formula	space group	theory	formation energy [eV per atom]	expt.
chalcopyrite copper indium telluride	-	HSE06	-0.4	formation enthalpy = -107.1 kJ/mol
Ca3O(OH)4	No. 166	vdW-DF-cx	-2.1	-